According to HSE06@PBE, Cd3TeO6 [P2_1/c, no. 14] (ε_biax = +2% in the (001) plane, all other strains zero) has a computed E_g of 1.93 eV.

At the GW (G0W0 from PBE) level, rock-salt MgSe shows a computed E_g of 2.84 eV. In the lab, MgSe (zinc blende, F-43m) shows a band gap of 4.05 eV (300 K).

According to RPBE, NbTa2Si6 [C222, no. 21] has a computed E_g of 0.00 eV.

At the GW (G0W0 from PBEsol) level, Mg2AsI [R3m, no. 160] (under uniaxial strain of -3% in the [11-20] direction) shows a computed E_g of 1.45 eV.

At the HSEsol level, BiTl2SbSe4 [C2/m, no. 12] (-1% biaxial strain parallel to (010)) (remark: doubtful: the step to a band edge, which was taken from another method's bands, may not hold here) shows a computed E_g of 0.00 eV.

At the PBEsol level, Mo2RuSi6 [P-3m1, no. 164] (in the RuCo2Si6 lattice) shows a computed E_g of 0.00 eV.

According to HSE06@PBE, Ga6In2Te3Se5 [P3m1, no. 156] (sheared by +2.4% between the [1-100] and [0001] axes) has a computed E_g of 1.05 eV.

According to HSE03, TiZrPb2O6 [Imm2, no. 44] (sheared by +0.75% between the [001] and [010] axes) has a computed E_g of 3.58 eV.